chalcopyrite Ga₀.₅Al₀.₅As, Al self-interstitial, in the growth that favours it most
functional: r2SCAN with HSE06 band edges
remark: further charges may be stable
midgap formation energy: 2.63 eV